Calculated properties

At the HSE06 ΔSCF on r2SCAN geometries level, an O atom (of a hydroxyl; neighbours In at 2.23 Å (which has 6 O), In at 2.25 Å (6 O); H at 0.986 Å; 0.99 Å from the defect) at interstitial H (charge -1; as a hydroxyl; nearest metals Ga at 2.3 Å, In at 2.6 Å, In at 2.7 Å, Ga at 2.7 Å and In at 2.9 Å) in amorphous In-Ga-Zn-O (In:Ga:Zn = 2:2:1) (remark: a learned potential made the glass; the structure isn't a minimum in HSE06; metals trap two of the electrons, and in HSE06 such forms are almost never as stable as charge +1; without the cell's charged background, about 0.2 eV higher per unit of positive charge) shows an O 1s BE shift vs. mean O BE of the defect-free film of 0.09 eV.
According to r2SCAN ΔSCF, an O atom (neighbours Ga at 1.92 Å (which has 5 O), Zn at 1.97 Å (4 O), Zn at 2.06 Å (5 O), In at 2.18 Å (5 O)) in amorphous InGaZnO4 (defect-free, quenched sample 8) (remark: not checked against measurements; a learned potential made the glass) has an O 1s BE shift vs. mean O BE of the defect-free film of 0.08 eV.
According to HSE06 ΔSCF on r2SCAN geometries, a vacancy of Zr in HfZrO4 in Pc (polar orthorhombic phase, Hf and Zr in alternate (001) planes, charge -2, atom: O with 1 O at 1.49 Å and 1 Hf at 2.12 Å, 1.7 Å from the defect) (remark: such values missed their lab check) has a ΔE$_B$(O 1s) relative to the same site in the perfect lattice of 1.26 eV and an O 1s binding energy minus its site-averaged value in the defect-free lattice of 1.02 eV.
At the r2SCAN ΔSCF level, the Sn-Mg pair (Sn$_\text{Si}$–Mg$_\text{Si}$) in low quartz (SiO$_2$) (charge -2, atom: O with 1 Sn at 1.87 Å and 1 Mg at 1.93 Å, 1.9 Å from the defect) (remark: such values missed their lab check) shows a change in oxygen 1s binding energy from its perfect-crystal value of -4.43 eV, an initial-state term of ΔE$_B$(O 1s) (defective minus perfect crystal) of -3.25 eV and a final-state contribution to the O 1s core-level shift relative to the perfect crystal of -1.18 eV.
According to HSE06 ΔSCF on r2SCAN+rVV10 geometries, an O atom (in COS; bonded to C) of reacted COS (inserted into a surface Si-Si bond) on (2×1)-reconstructed Si(100) surface with each dimer atom capped by one H (surface concentration Γ = 0.85 nm⁻²) (remark: not checked against measurements; other products may be lower; less sure, as electrons probably drifted into a level that the hole pulls down) has a ΔBE(O 1s) vs. O bonded to C in COS(g) of -4.67 eV.
At the r2SCAN ΔSCF level, an O atom (of a hydroxyl; neighbours Ga at 1.94 Å (which has 5 O); H at 0.971 Å; 0.97 Å from the defect) at interstitial H (charge -1; as a hydroxyl; nearest metals Ga at 2.6 Å, Ga at 2.6 Å, Ga at 2.8 Å, Ga at 2.9 Å and Ga at 3.1 Å) in non-crystalline Ga$_2$O$_3$ (remark: a learned potential made the glass; metals trap two of the electrons, and in HSE06 such forms are almost never as stable as charge +1; includes a lasting rearrangement of the glass; without the cell's charged background, about 0.2 eV higher per unit of positive charge) shows an O 1s BE shift vs. mean O BE of the defect-free film of 0.38 eV.
According to LAK ΔSCF on r2SCAN geometries, an O atom (neighbours Ga at 1.93 Å (which has 4 O), In at 2.08 Å (5 O), In at 2.22 Å (6 O), In at 2.32 Å (6 O); 2.05 Å from the defect) at an O vacancy (charge +2; the missing O was bonded to 4 In; nearest metals In at 2.1 Å, In at 2.2 Å, In at 2.5 Å, In at 2.7 Å and Ga at 3.7 Å) in amorphous In-Ga oxide (In:Ga = 1:1) (remark: not checked against measurements; a learned potential made the glass; without the cell's charged background, about 0.2 eV higher per unit of positive charge) has an O 1s BE shift vs. mean O BE of the defect-free film of 0.52 eV.
According to r2SCAN ΔSCF, an O atom (bonded to 1 Ti at 1.74 Å and 1 Hf at 2.12 Å with an angle of 151°; 1.7 Å from the defect's centre; 1.9 Å into the amorphous HfO2 from the electrode's outer plane) at a Ti vacancy (in the electrode's outer plane) in a stack of TiN(001)/a-HfO$_2$/TiN(001) MIM structure with 5.2 added oxygen atoms per nm² (remark: atoms' shifts narrowly missed their lab check; one small model of the interface; the stack has a lower, rebuilt form; atoms move off their sites; the shift's zero is unsure by a few tenths of an eV) has an E$_B$(O 1s) − ⟨E$_B$⟩(O 1s in defect-free amorphous HfO$_2$, 3–5.5 Å from the metal) of -0.69 eV.
At the HSE06 ΔSCF level, an O atom (bonded to 1 Ga at 1.86 Å, 1 Zn at 1.99 Å and 2 In at 2.20 to 2.25 Å; 1.7 Å into the amorphous In3GaZn2O8 from the interface) in a stack of non-crystalline HfO$_2$ layer over a non-crystalline In$_3$GaZn$_2$O$_8$ underlayer (remark: atoms' shifts narrowly missed their lab check; one small model of the interface) shows a ΔE$_B$(O 1s) referenced to the average line position inside the a-In$_3$GaZn$_2$O$_8$ layer of 0.70 eV.
According to HSE06 ΔSCF on r2SCAN geometries, an O atom (neighbours Ga at 1.87 Å (which has 4 O), Ga at 1.89 Å (4 O), Zn at 1.90 Å (4 O); 2.84 Å from the defect) at an O vacancy holding one H (charge +1; as H on metal; the missing O was bonded to 3 Ga; nearest metals Ga at 1.7 Å, Ga at 2.0 Å, Ga at 2.7 Å, Zn at 3.2 Å and Zn at 3.2 Å) in amorphous Ga-Zn oxide (Ga:Zn = 1:1) (remark: not checked against measurements; a learned potential made the glass; without the cell's charged background, about 0.2 eV higher per unit of positive charge) has an O 1s BE shift vs. mean O BE of the defect-free film of 0.07 eV.
At the r2SCAN ΔSCF on HSE06 geometries level, an O atom (bonded to 1 Si at 1.60 Å and 1 Al at 1.73 Å with an angle of 109°; 4.7 Å from the defect's centre; 0.5 Å into the amorphous Al2O3 from the interface) at an O vacancy (charge 0; 1.7 Å into the amorphous SiO2 from the interface) in a stack of amorphous Al2O3 on amorphous SiO2 (remark: atoms' shifts narrowly missed their lab check; one small model of the interface) shows an O 1s binding energy shift relative to the average inside the defect-free amorphous Al$_2$O$_3$ of -0.52 eV.
At the HSE06 ΔSCF on r2SCAN geometries level, an O atom (of a hydroxyl; neighbours Ga at 2.02 Å (which has 5 O), Ga at 2.06 Å (5 O), Zn at 2.06 Å (5 O); H at 0.985 Å; 0.98 Å from the defect) at interstitial H (charge +1; as a hydroxyl; nearest metals Ga at 2.6 Å, Zn at 2.6 Å, Ga at 2.6 Å, Ga at 2.9 Å and Ga at 3.3 Å) in amorphous In-Ga-Zn-O (In:Ga:Zn = 2:3:1) (remark: a learned potential made the glass; without the cell's charged background, about 0.2 eV higher per unit of positive charge) shows an O 1s BE shift vs. mean O BE of the defect-free film of 1.58 eV.